DFT results

Sc4Sr3O9 (R3, No. 146) by r2SCAN → spontaneous polarization P_s 6.8 μC cm⁻², upper limit of the energy barrier to polarisation reversal 0.1 meV atom⁻¹, polar well depth ΔE per atom (upper bound) 0.1 meV atom⁻¹, total-energy difference E(nonpolar reference) − E(polar) 0.1 meV atom⁻¹
tungstia (P63cm, No. 185) by r2SCAN → spontaneous polarization P_s 42.8 μC cm⁻², upper limit of the energy barrier to polarisation reversal 4.3 meV atom⁻¹, polar well depth ΔE per atom (upper bound) 4.3 meV atom⁻¹, upper bound on the ideal switching field 1.7 MV/cm, total-energy difference E(nonpolar reference) − E(polar) 4.3 meV atom⁻¹
Bi2MnTiO6 (R3) by r²SCAN+U → spontaneous polarization P_s 109 μC cm⁻², upper limit of the energy barrier to polarisation reversal 76.2 meV atom⁻¹, polar well depth ΔE per atom (upper bound) 29.5 meV atom⁻¹, upper bound on the ideal switching field 30.3 MV/cm, total-energy difference E(nonpolar reference) − E(polar) 29.5 meV atom⁻¹
potassium beryllium phosphate (Pna21, No. 33) by r2SCAN → spontaneous polarization P_s 2.2 μC cm⁻², upper limit of the energy barrier to polarisation reversal 18.9 meV atom⁻¹, polar well depth ΔE per atom (upper bound) 18.9 meV atom⁻¹, upper bound on the ideal switching field 261 MV/cm, total-energy difference E(nonpolar reference) − E(polar) 18.9 meV atom⁻¹
Ca2SiO3Cl2 (I4/m, No. 87) by r2SCAN → spontaneous polarization P_s 0.0 μC cm⁻²
lead(II) zirconate (Amm2, No. 38) by r2SCAN → spontaneous polarization P_s 74.2 μC cm⁻², upper limit of the energy barrier to polarisation reversal 50.3 meV atom⁻¹, polar well depth ΔE per atom (upper bound) 50.3 meV atom⁻¹, upper bound on the ideal switching field 11.5 MV/cm, total-energy difference E(nonpolar reference) − E(polar) 50.3 meV atom⁻¹
Cu2BaGeS4 (P3121, No. 152) by r2SCAN → spontaneous polarization P_s 0.0 μC cm⁻²
CsGeB3O7 (Pna21, No. 33) by r2SCAN → spontaneous polarization P_s 1.2 μC cm⁻², upper limit of the energy barrier to polarisation reversal 30.0 meV atom⁻¹, polar well depth ΔE per atom (upper bound) 30.0 meV atom⁻¹, total-energy difference E(nonpolar reference) − E(polar) 30.0 meV atom⁻¹
CuBi2CsS4 (Cmc21, No. 36) by r²SCAN+rVV10 → spontaneous polarization P_s 12.7 μC cm⁻², upper limit of the energy barrier to polarisation reversal 0.2 meV atom⁻¹, polar well depth ΔE per atom (upper bound) 0.2 meV atom⁻¹, total-energy difference E(nonpolar reference) − E(polar) 0.2 meV atom⁻¹
CrAlIn2O6 (R3, No. 146) by r²SCAN+U → spontaneous polarization P_s 73.4 μC cm⁻², upper limit of the energy barrier to polarisation reversal 46.0 meV atom⁻¹, polar well depth ΔE per atom (upper bound) 40.5 meV atom⁻¹, upper bound on the ideal switching field 25.6 MV/cm, total-energy difference E(nonpolar reference) − E(polar) 40.5 meV atom⁻¹
Sr3Te4O11 (P-1, No. 2) by r2SCAN → spontaneous polarization P_s 0.0 μC cm⁻²
NbBa2F8 (Cm, No. 8) by r2SCAN → spontaneous polarization P_s 13.0 μC cm⁻², upper limit of the energy barrier to polarisation reversal 18.7 meV atom⁻¹, polar well depth ΔE per atom (upper bound) 1.2 meV atom⁻¹, upper bound on the ideal switching field 50.5 MV/cm, total-energy difference E(nonpolar reference) − E(polar) 1.2 meV atom⁻¹
Gd3WO9B (P63, No. 173) by r2SCAN → spontaneous polarization P_s 47.2 μC cm⁻², upper limit of the energy barrier to polarisation reversal 46.1 meV atom⁻¹, polar well depth ΔE per atom (upper bound) 46.1 meV atom⁻¹, upper bound on the ideal switching field 21.8 MV/cm, total-energy difference E(nonpolar reference) − E(polar) 46.1 meV atom⁻¹
GaSe2 (Pm, No. 6) by r²SCAN+rVV10 → spontaneous polarization P_s 12.4 μC cm⁻², upper limit of the energy barrier to polarisation reversal 38.9 meV atom⁻¹, polar well depth ΔE per atom (upper bound) -6.4 meV atom⁻¹, upper bound on the ideal switching field 67.0 MV/cm, total-energy difference E(nonpolar reference) − E(polar) -6.4 meV atom⁻¹
gadolinium digermanate (P1, No. 1) by r2SCAN → spontaneous polarization P_s 19.8 μC cm⁻², upper limit of the energy barrier to polarisation reversal 20.0 meV atom⁻¹, polar well depth ΔE per atom (upper bound) -6.3 meV atom⁻¹, upper bound on the ideal switching field 47.1 MV/cm, total-energy difference E(nonpolar reference) − E(polar) -6.3 meV atom⁻¹
La3TeO9B (P63, No. 173) by r2SCAN → spontaneous polarization P_s 36.4 μC cm⁻², upper limit of the energy barrier to polarisation reversal 76.4 meV atom⁻¹, polar well depth ΔE per atom (upper bound) 76.4 meV atom⁻¹, upper bound on the ideal switching field 47.7 MV/cm, total-energy difference E(nonpolar reference) − E(polar) 76.4 meV atom⁻¹
Sr2ScGaS5 (Cmc21) by r2SCAN → spontaneous polarization P_s 33.7 μC cm⁻², upper limit of the energy barrier to polarisation reversal 176 meV atom⁻¹, polar well depth ΔE per atom (upper bound) 176 meV atom⁻¹, upper bound on the ideal switching field 87.5 MV/cm, total-energy difference E(nonpolar reference) − E(polar) 176 meV atom⁻¹
SrMgH4 (Cmc21) by r2SCAN → spontaneous polarization P_s 16.7 μC cm⁻², upper limit of the energy barrier to polarisation reversal 23.5 meV atom⁻¹, polar well depth ΔE per atom (upper bound) 23.5 meV atom⁻¹, upper bound on the ideal switching field 28.0 MV/cm, total-energy difference E(nonpolar reference) − E(polar) 23.5 meV atom⁻¹
ScMg2SbO6 (R3, No. 146) by r2SCAN → spontaneous polarization P_s 72.8 μC cm⁻², upper limit of the energy barrier to polarisation reversal 88.8 meV atom⁻¹, polar well depth ΔE per atom (upper bound) 44.4 meV atom⁻¹, upper bound on the ideal switching field 62.1 MV/cm, total-energy difference E(nonpolar reference) − E(polar) 44.4 meV atom⁻¹
Ba5OS4 (I4, No. 79) by r²SCAN+rVV10 → spontaneous polarization P_s 9.0 μC cm⁻², upper limit of the energy barrier to polarisation reversal 9.3 meV atom⁻¹, polar well depth ΔE per atom (upper bound) 9.3 meV atom⁻¹, upper bound on the ideal switching field 8.4 MV/cm, total-energy difference E(nonpolar reference) − E(polar) 9.3 meV atom⁻¹
Fe2Ca3N4 (Imm2, No. 44) by r2SCAN → spontaneous polarization P_s 10.3 μC cm⁻², upper limit of the energy barrier to polarisation reversal 8.9 meV atom⁻¹, polar well depth ΔE per atom (upper bound) 5.0 meV atom⁻¹, upper bound on the ideal switching field 33.3 MV/cm, total-energy difference E(nonpolar reference) − E(polar) 5.0 meV atom⁻¹
VBa2O4 (P21/c, No. 14) by r²SCAN+U → spontaneous polarization P_s 0.0 μC cm⁻²
UNa2F6 (P-3, No. 147) by r²SCAN+U → spontaneous polarization P_s 0.0 μC cm⁻²
Er4Ba3O9 (R32, No. 155) by r2SCAN → spontaneous polarization P_s 0.0 μC cm⁻²